| Compound | System | Theory | Remark | Thermochemical threshold energy at 0 K [eV] |
|---|---|---|---|---|
| F-loss channel giving CHFC⁻ in DEA to gaseous CHF=CF | parent molecule: 1,2-difluorovinyl radical | r2SCAN-D4//ωB97X-D3(BJ) | not checked against measurements | 2.76 |
| gas-phase DI channel e⁻ + SnFCl2 → 2e⁻ + SnCl2⁺ + F | - | ωB97M-V//ωB97X-D3(BJ) | not checked against measurements | 12.82 |
| gas-phase DI channel e⁻ + OsI3 → 2e⁻ + OsI2⁺ + I | - | B2GP-PLYP-D3(BJ)//ωB97X-D3(BJ) | not checked against measurements | 10.84 |
| gas-phase ion-pair formation e⁻ + AuMe(CNMe) → Au(CNMe)⁺ + CH3⁻ + e⁻ | CNMe: methyl isocyanide | CCSD(T)//ωB97X-D3(BJ) | not checked against measurements | 9.77 |
| gas-phase DI channel e⁻ + NbO(OH)3 → 2e⁻ + Nb(OH)3⁺ + O | - | r2SCAN-D4//ωB97X-D3(BJ) | not checked against measurements | 14.26 |
| the gas-phase dissociative electron attachment e⁻ + Mo(PF3)3 → Mo(PF3)2⁻ + PF3 | - | B2GP-PLYP-D3(BJ)//ωB97X-D3(BJ) | not checked against measurements | 1.05 |
| gas-phase DEA reaction CrF4 + e⁻ → CrF3⁻ + F | - | ωB97M-V//ωB97X-D3(BJ) | not checked against measurements | 1.26 |
| gas-phase dissociative ionization e⁻ + TeHEt → TeH + C2H5⁺ + 2 e⁻ | - | PBE0-D3(BJ)//ωB97X-D3(BJ) | not checked against measurements | 10.27 |
| the gas-phase dissociative electron attachment e⁻ + AsHCl2 → AsHCl + Cl⁻ | - | ωB97M-V//ωB97X-D3(BJ) | not checked against measurements | -0.43 |
| gas-phase dissociative ionization e⁻ + SiH2(NMe2)2 → SiH2(NMe2)⁺ + NMe2 + 2 e⁻ | - | B2GP-PLYP-D3(BJ)//ωB97X-D3(BJ) | not checked against measurements | 10.13 |
| gas-phase DI channel e⁻ + GaCl2Br → 2e⁻ + GaCl2⁺ + Br | - | ωB97M-V//ωB97X-D3(BJ) | not checked against measurements | 11.59 |
| gas-phase dissociative ionization e⁻ + MgCl(NMe2) → Mg(NMe2) + Cl⁺ + 2 e⁻ | - | r2SCAN-D4//ωB97X-D3(BJ) | not checked against measurements | 17.77 |
| gas-phase ion-pair formation e⁻ + Mo(NtBu)Me2 → Mo(NtBu)Me⁺ + CH3⁻ + e⁻ | - | PBE0-D3(BJ)//ωB97X-D3(BJ) | not checked against measurements | 8.98 |
| the gas-phase dissociative ionization e⁻ + SiCl2(NHMe2) → SiCl2⁺ + HNMe2 + 2 e⁻ | - | PBE0-D3(BJ)//ωB97X-D3(BJ) | not checked against measurements | 10.71 |
| gas-phase dissociative electron attachment e⁻ + EtCOMe → CH3C(O)CH2⁻ + CH3 | parent molecule: 2-butanone | PBE0-D3(BJ)//ωB97X-D3(BJ) | not checked against measurements | 1.87 |
| gas-phase dissociative ionization e⁻ + TiMe2 → TiMe⁺ + CH3 + 2 e⁻ | - | r2SCAN-D4//ωB97X-D3(BJ) | not checked against measurements | 9.13 |
| gas-phase ion-pair formation e⁻ + MgCl(OEt) → MgCl⁻ + OEt⁺ (rearranged) + e⁻ | - | CCSD(T)//ωB97X-D3(BJ) | not checked against measurements | 8.89 |
| gas-phase dissociative ionization e⁻ + HtBu-amd → tBu-amd + H⁺ + 2 e⁻ | parent molecule: N,N'-di-tert-butylacetamidine | r2SCAN-D4//ωB97X-D3(BJ) | - | 17.57 |
| SnH + Br⁻ channel of DEA to gaseous SnHBr | - | ωB97M-V//ωB97X-D3(BJ) | not checked against measurements | -0.01 |
| electron-induced dipolar dissociation of gaseous GeHCl into H⁻ and GeCl⁺ | - | B2GP-PLYP-D3(BJ)//ωB97X-D3(BJ) | not checked against measurements | 9.53 |
| gas-phase dissociative ionization e⁻ + MoCl5(NMe3) → MoCl5 + NMe3⁺ + 2 e⁻ | - | r2SCAN-D4//ωB97X-D3(BJ) | not checked against measurements | 8.30 |
| gas-phase reaction e + NH2Cl → NHCl + H⁺ + 2e | - | B2GP-PLYP-D3(BJ)//ωB97X-D3(BJ) | not checked against measurements | 17.38 |
| production of SiH3⁻ plus BCl2 by dissociative attachment of a free electron to vapor-phase B(SiH3)Cl2 | - | ωB97M-V//ωB97X-D3(BJ) | not checked against measurements | 2.30 |
| the gas-phase dissociative ionization e⁻ + RhMeCl → RhCl⁺ + CH3 + 2 e⁻ | - | r2SCAN-D4//ωB97X-D3(BJ) | not checked against measurements | 10.99 |
| gas-phase dissociative ionization e⁻ + TMDSO → CH3SiHOSiH(CH3)2 + CH3⁺ + 2 e⁻ | parent molecule: 1,1,3,3-tetramethyldisiloxane | ωB97M-V//ωB97X-D3(BJ) | not checked against measurements | 13.77 |
| the gas-phase dissociative ionization e⁻ + BeMe2 → BeMe + CH3⁺ + 2 e⁻ | - | CCSD(T)//ωB97X-D3(BJ) | not checked against measurements | 13.81 |
| gas-phase dissociative electron attachment e⁻ + AlCl(NEtMe) → AlCl⁻ + NEtMe | - | B2GP-PLYP-D3(BJ)//ωB97X-D3(BJ) | not checked against measurements | 1.82 |
| the gas-phase dissociative electron attachment e⁻ + AcOH → CH3CO + OH⁻ | parent molecule: acetic acid | B2GP-PLYP-D3(BJ)//ωB97X-D3(BJ) | not checked against measurements | 2.82 |
| ionizing electron–molecule collision e + Zn(SiH3) → SiH3 + Zn⁺ + 2e in the gas phase | - | B2GP-PLYP-D3(BJ)//ωB97X-D3(BJ) | not checked against measurements | 9.88 |
| gas-phase dissociative ionization e⁻ + GeMe2Cl2 → GeMe2Cl + Cl⁺ + 2 e⁻ | - | PBE0-D3(BJ)//ωB97X-D3(BJ) | not checked against measurements | 17.20 |
| gas-phase dissociative electron attachment e⁻ + ZrMeCl → ZrCl⁻ + CH3 | - | PBE0-D3(BJ)//ωB97X-D3(BJ) | not checked against measurements; a ground state's spin is unsure | 2.09 |
| ZrF(NH2) + F⁻ channel of DEA to gaseous ZrF2(NH2) | - | B2GP-PLYP-D3(BJ)//ωB97X-D3(BJ) | not checked against measurements; a ground state's spin is unsure | 3.68 |